[optB88-vdW] Heusler LiAg2Sn (Fm-3m): enthalpy of formation = -0.23 eV/atom
[LDA] B2AlAs3 (P3m1): enthalpy of formation = 0.03 eV/atom